{"compound": "[Co(CH₂N₅)₂(OH)(H₂O)]⁻(aq)", "system": "tetrahedral, quartet, ligand bound by 2 ring N; ligand, in any protonation state: 5-aminotetrazolate", "method": "B3LYP-D4/C-PCM with 12 explicit outer waters", "average Co–N(ring) bond length [angstrom]": 2.024, "d_avg(Co–OH) [angstrom]": 1.931, "d_avg(Co–OH₂) [angstrom]": 2.028, "number of H-bonds donated to outer-shell waters": 5, "count of accepted hydrogen bonds from outer-sphere water": 8}
{"compound": "the reaction CH3OH* → CH3* + OH* on Rh(211) precovered with 9.4 CO per nm²", "system": "1.07 nm² cell", "method": "rev-vdW-DF2", "remark": "this method missed its lab check on clean surfaces' barriers", "activation energy from the adsorbed reactant [eV]": 1.96, "TS energy vs. gas-phase reactant [eV]": 1.20, "TS energy shift, covered minus clean surface, gas-referenced [eV]": 0.65}
{"compound": "defect complex of C_O and H near the interface of amorphous Al₂O₃ on amorphous InGa₃Zn₂O₈", "system": "1.0 Å into the amorphous InGa3Zn2O8 from interface 1", "method": "HSE06", "remark": "one site in one model; the passivant doesn't stay bonded at the defect; this method missed its lab check", "isotropic hyperfine constant a_iso for C-13 on the atom carrying the most spin, charge state +4 [MHz]": 9.9}
{"compound": "Cr/Si(100)-p(2×2) (single adatom, clean surface with buckled dimers)", "method": "rev-vdW-DF2", "remark": "the same calculation in r2SCAN+rVV10 missed its lab check on barriers; the adatom is metastable, as it's lower once it enters or rearranges the surface; probably depends on the cell's size", "Ea for hopping along the fast-diffusion direction [eV]": 0.481}
{"compound": "HfO2", "space_group": "Pca21", "system": "polar orthorhombic structure, axes b < c < a, in shear on (110) along [001], other stresses relaxed", "method": "r2SCAN", "interatomic distance of the most elongated Hf-O neighbor pair at 8.8% applied shear strain [angstrom]": 2.454, "interatomic distance of the most elongated Hf-O neighbor pair at 9.2% applied shear strain [angstrom]": 2.515}
{"compound": "pristine InP(110)", "system": "O atom (bonded to P of the surface; accepting an H bond from O) of reacted H2O2 (split into O (on P) and H2O (on In)), coverage 0.68 per nm²", "method": "r2SCAN ΔSCF on r2SCAN+rVV10 geometries", "remark": "its lab check passed, but had no case like this; other products may be lower", "O 1s core ionization energy (relative to the vacuum level of the surface with no adsorbate, calibrated using one experimental peak) [eV]": 534.70}
{"compound": "NiSi2", "space_group": "Fm-3m", "system": "added Co atom, having taken the site of one Ni, which it pushed off", "method": "RPBE", "remark": "not checked against measurements; a lower pair with a displaced host atom isn't counted; the real crystal may never be dilute in its defects", "ΔEf relative to the most stable Co site (Ni-rich limit set by E_f = 0 for a native defect) [eV]": 1.54, "ΔEf relative to the most stable Co site (Si-rich limit set by E_f = 0 for a native defect) [eV]": 2.86, "relative formation energy of Co (most stable site = 0) at chemical potentials midway between the two limits [eV]": 2.20}
{"compound": "amorphous InGaZnO4 with 6.9 OH per nm²", "system": "band of the symmetric C-H stretch of CH2 bonded to C and Zn (one mode per cell) at the reacting site before the step O-H* + O-ZnEt* → (O)2Zn* + C2H6 (earlier: ZnEt2 binds at O-H and loses Et as C2H6), 1.2 nm² cell", "method": "PBEsol", "remark": "one small patch, and a learned potential made the glass", "average length of the bonds undergoing the stretching vibration [angstrom]": 1.105}
{"compound": "amorphous In-Ga-O with In:Ga = 3:1", "system": "O atom (bonded to 1 In and 2 Ga at 1.85 to 2.14 Å), defect-free, quenched sample 7", "method": "LAK on r2SCAN geometries", "remark": "such values missed their lab check; a learned potential made the glass", "electric quadrupole coupling constant C_Q of the O-17 nucleus [MHz]": 4.89}
{"compound": "Al3Sc", "space_group": "Pm-3m", "system": "free-standing 3.07 nm thick (111) film, 13 atomic layers, with 3.5 F atoms/nm² adsorbed in an ordered layer on the top face, 300 K, current along [10-1]", "method": "r2SCAN", "remark": "not checked against measurements", "ballistic conductance per unit width for a Fermi level shift of -0.2 eV [G₀/nm]": 14.9, "ballistic conductance per unit width for a Fermi level shift of -0.1 eV [G₀/nm]": 14.0, "ballistic conductance per unit width for a Fermi level shift of +0.1 eV [G₀/nm]": 14.8, "ballistic conductance per unit width for a Fermi level shift of +0.2 eV [G₀/nm]": 14.1}
{"compound": "bare GaN(10-10)", "system": "Cl atom (bonded to Hf, and to Ga of the surface; one of 4 alike) of intact adsorbed HfCl4, coverage 1.01 per nm²", "method": "PBEsol ΔSCF on r2SCAN+rVV10 geometries", "remark": "its lab check passed, but had no case like this", "Cl 2p3/2 core ionization energy (relative to the vacuum level of the surface with no adsorbate, calibrated using one experimental peak) [eV]": 204.18}
{"compound": "alpha-quartz SiO₂", "space_group": "P3₂21", "system": "complex of a germanium-for-silicon substitution and a vacant oxygen site, net spin 1 μB at charge -1 and 0 μB at charge -2", "method": "DD-r2SCAN", "remark": "the same atoms are lower as another defect; such values missed their lab check", "reorganization energy in charge state -1, from the optimized geometry of charge state -2 [eV]": 1.57, "Huang–Rhys S of the final charge state -1 after a vertical transition at the geometry of charge state -2": 66, "effective phonon energy at charge -1, -1/-2 configuration coordinate [meV]": 20, "reorganization energy in charge state -2, from the optimized geometry of charge state -1 [eV]": 1.64, "Huang–Rhys S of the final charge state -2 after a vertical transition at the geometry of charge state -1": 60, "effective phonon energy at charge -2, -1/-2 configuration coordinate [meV]": 23}
{"compound": "amorphous In-Ga-Zn oxide (In:Ga:Zn = 10:1:1)", "system": "O atom (bonded to 2 In and 1 Zn; 3.60 Å from the defect) at an O vacancy holding one H (charge +1; as H on metal; the missing O was bonded to 2 In and 1 Ga; nearest metals In at 1.8 Å, In at 2.2 Å, Ga at 2.8 Å, In at 3.2 Å and In at 3.6 Å)", "method": "LAK on r2SCAN geometries", "remark": "such values missed their lab check; a learned potential made the glass", "electric quadrupole coupling constant C_Q of the O-17 nucleus [MHz]": 3.90}
{"compound": "monoclinic ZrO₂", "system": "complex of a titanium-for-zirconium substitution and a vacant oxygen site, charge -1, spin 1/2, on the O site with 3 Zr at a mean 2.09 Å, about C1 symmetry, nucleus: O with 3 Zr at 2.12 to 2.26 Å and 1 Ti at 2.18 Å, 2.18 Å from the atom with the most spin", "method": "DD-PBE0 on HSE06 geometries", "remark": "the sign means little, as η is near 1", "nuclear quadrupole coupling constant of ¹⁷O [MHz]": 0.75}
{"compound": "SiGe (F-43m) with Zn on 3.12% of the Ge sites (7.3×10²⁰ cm⁻³)", "system": "ordered alloy, periodic array of neutral dopants, at the undoped r2SCAN lattice, no spin-orbit coupling", "method": "r2SCAN", "remark": "the same calculation in HSE06 missed its lab check; the band is ill-defined at some k-points", "optical m* for p-type carriers [mₑ]": 0.360, "bare plasma energy [eV]": 2.37}
{"compound": "a-InGaZnO (In:Ga:Zn = 3:1:1)", "system": "hydroxyl's O at an O vacancy holding two H (charge +2)", "method": "HSE06 on r2SCAN geometries", "remark": "such values missed their lab check; a learned potential made the glass; some sites include a lasting rearrangement of the glass", "mean magnitude of the ¹⁷O quadrupolar coupling constant C_Q over 8 sites [MHz]": 5.40, "smallest absolute ¹⁷O NQCC (C_Q) of 8 oxygen sites [MHz]": 3.57, "largest absolute ¹⁷O NQCC (C_Q) of 8 oxygen sites [MHz]": 6.65, "1σ spread in the magnitude of C_Q(¹⁷O) across 8 sites [MHz]": 0.97}
{"compound": "NH₂NH adsorbed on N(CH₃)₂-precovered Mo(110) with 2.7 N(CH₃)₂ per nm²", "system": "1.12 nm² cell", "method": "r2SCAN+rVV10//rev-vdW-DF2", "remark": "the same calculation in rev-vdW-DF2 missed its lab check on clean surfaces", "formation energy referenced to gas-phase NH₃ and H₂ [eV]": -0.11, "adsorption energy penalty vs. the clean surface (positive = weaker binding) [eV]": 0.24}
{"compound": "the reaction CH2N* → HCN* + H* on Pt(111)", "method": "optB88-vdW//rev-vdW-DF2", "remark": "the same calculation in rev-vdW-DF2 missed its lab check", "activation energy from the adsorbed reactant [eV]": 1.20}
{"compound": "reaction Ni(CH2CHCH2)(Cp)* → Ni(cyclo[CCHCHCHCH])(CH2CHCH2)* + H* on Al/Ni-terminated NiAl(110) precovered with 12.8 Al per nm²", "system": "0.94 nm² cell", "method": "RPBE//rev-vdW-DF2", "remark": "this method puts whole depositions too far uphill; the surface itself rearranges; an adsorbate's ring lies on the surface, and has nearly left its metal; an adsorbed state may be short-lived", "reaction energy relative to isolated adsorbed species, without coadsorbate interactions [eV]": 0.02}
{"compound": "Ag at the coincidence interface of Cu(111) with two sheets of 2H-MoS2", "system": "one solute atom per 1.04 nm², matched at 19:12 surface cells, rotated by 6.6°, MoS2 strained by -0.2% and -0.2%", "method": "r2SCAN+rVV10", "remark": "the same calculation in r2SCAN missed its lab check; an idealized interface, with no sites tried inside the MoS2", "effect of solute on work of separation, per solute atom, Rice-Wang (positive = cohesion-enhancing, negative = embrittling), Cu-side fracture surface carrying the solute [eV]": -0.35, "areal change in interface separation energy caused by the solute, solute left on the Cu surface [J/m^2]": -0.05}
{"compound": "F-43m phase of BP with Be-for-B substitution at 6.25% of the B positions (doping level 2.7×10²¹ cm⁻³)", "system": "periodic array of neutral dopants, at the undoped r2SCAN lattice, no spin-orbit coupling", "method": "HSE06 on r2SCAN geometries", "remark": "this method missed its lab check", "theoretical doping-induced band gap change between the host-like band edges [eV]": -0.186}
{"compound": "hydroxylated (0001) surface of wurtzite ZnO with 5.6 bridging OH groups per nm²", "system": "Si atom (in Cl5Si2; bonded to 2 Cl and Si, and to O of the surface) of reacted Si2Cl6 (split into Cl5Si2 (on O) and Cl (on Zn)), coverage 0.92 per nm²", "method": "HSE06 ΔSCF on r2SCAN+rVV10 geometries", "remark": "not checked against measurements; the slab has an unscreened polarization field; other products may be lower", "Si 2p3/2 BE shift (reference: Si attached to Si and 3 Cl in Si₂Cl₆ vapor) [eV]": -3.51}
{"compound": "diamond-cubic Ge", "space_group": "Fd-3m", "system": "interstitial Co, charge +1, 2 unpaired electrons, no free-carrier scattering", "method": "HSE06 (partly with r2SCAN force constants) + T-matrix and Boltzmann transport", "remark": "the same calculation in r2SCAN missed its lab check on dopants that give free carriers; leaves out scattering by the defect's spin or reorientation", "defect concentration for a 10% reduction in lattice thermal conductivity at 300 K [cm⁻³]": 4.1e+19, "defect concentration for a 50% reduction in lattice thermal conductivity at 300 K [cm⁻³]": 7.1e+20}
{"compound": "reconstructed, unterminated β-Si₃N₄(0001) slab", "system": "one impact of a neutral 25 eV Ne atom, incident along the normal, on a line that passes 1.78 Å from N 0.8 Å below the top and 0.46 Å from Si 1.9 Å below the top, slab at 0 K", "method": "r2SCAN molecular dynamics", "remark": "not checked against measurements; one trajectory, not a mean", "no. of slab bonds still broken at the end": 0.00}
{"compound": "isolated Zr atom on substrate-free 1T-PtS₂ single layer with a cross-layer S vacancy pair on nearest-neighbour top and bottom sites", "method": "rev-vdW-DF2 on r2SCAN+rVV10 geometries", "remark": "the same calculation in r2SCAN+rVV10 missed its lab check; may not be converged; the empty opening is metastable", "transition-state energy relative to the isolated atom, for passage through the sheet [eV]": -7.25, "relative energy of the pass-through transition state (zero: adatom on pristine sheet) [eV]": -1.53}
{"compound": "w-AlN", "system": "complex of a germanium-for-aluminum substitution and the hydrogen interstitial, charge -1, spin 1/2, about Cs symmetry, nucleus: N with 3 Al at 1.85 to 1.87 Å and 1 Ge at 2.10 Å, 2.1 Å from the atom with the most spin", "method": "HSE06", "remark": "this charge is never the stable one", "spin-up minus spin-down p occupation in the atom's PAW sphere [electrons]": 0.083}
{"compound": "bare β-Mo2N(001)", "system": "ordered monolayer of the thiol C12H26S (R-SH → RS* + ½ H2, R = dodecyl), 5.54 molecules per nm², 1 per cell", "method": "BEEF-vdW on rev-vdW-DF2 geometries", "remark": "not checked against measurements; r2SCAN+rVV10's magnetism here may be an artefact", "bare-substrate work function [eV]": 4.06}
{"compound": "HfO₂ in the tetragonal P42/nmc structure with Y replacing 12.5% of the cations, charge-balanced by vacancies on 3.12% of the O sites", "system": "clamped to the polar phase's (001) plane at -2% biaxial strain, in its own lowest orientation, one quasi-random Hf28Y4O62 cell", "method": "r2SCAN+rVV10", "remark": "not checked against measurements; the tetragonal cell is distorted, and is tetragonal only on average", "ε∞ (mean)": 4.63}
{"compound": "Gd,F-codoped polar orthorhombic ZrO₂ (Pca2₁) with Gd on 12.5% of cation sites and F on 6.25% of anion sites", "system": "stress-free, one quasi-random Zr28Gd4O60F4 cell, uniform polarization reversal through the tetragonal structure", "method": "LDA", "remark": "the same calculation in r2SCAN+rVV10 missed its lab check; the tetragonal structure is distorted; real films switch at far lower fields", "intrinsic coercive field from the maximum slope of the switching path, forward [MV/cm]": 15.7, "ideal coercive field from the steepest point of the switching energy profile, backward [MV/cm]": 14.8}
{"compound": "clean β2(2×4) reconstruction of InAs(001)", "system": "reaction Si2H6(g) → SiH3* + SiH3* (dissociative adsorption) at the two atoms of one dimer (bare As and bare As), the dimer is a top one, 2.96 nm² cell", "method": "rev-vdW-DF2//r2SCAN+rVV10", "remark": "not checked against measurements", "E_ads before reaction (negative = bound) [eV]": -0.34, "product energy referenced to the separated reactants [eV]": 0.19}
{"compound": "Si2N2O", "space_group": "Cmc21", "system": "O on N's site, net spin 0 μB at charge +1 and 1 μB at charge 0", "method": "HSE06 + one-dimensional multiphonon theory", "remark": "one charge is never the lowest (negative U); one vibration describes it poorly; such values missed their lab check badly, and real capture can be far faster", "σp(T = 300 K) for direct multiphonon capture of a hole at a defect of charge 0 [cm²]": 8.4e-22, "σp(T = 150 K) for direct multiphonon capture of a hole at a defect of charge 0 [cm²]": 4e-22, "σp(T = 450 K) for direct multiphonon capture of a hole at a defect of charge 0 [cm²]": 2.6e-21, "direct multiphonon hole capture coefficient at 300 K for the defect in charge state 0 [cm³/s]": 6.5e-15, "Ea of the hole-capture cross-section σp(T) around 300 K (initial charge state q = 0) [eV]": 0.05}
{"compound": "NiSi", "space_group": "Pnma", "system": "freestanding [010]-oriented nanowire, 2.04 nm in diameter,, 92 atoms per repeat, as Ni46Si46", "method": "RPBE on rescaled r2SCAN geometries", "remark": "not checked against measurements", "energy ΔE above the bulk crystalline phase (T = 0 K) [eV atom⁻¹]": 0.270, "(E − E_bulk)/A at 0 K (A the nominal surface area) [J/m^2]": 1.80}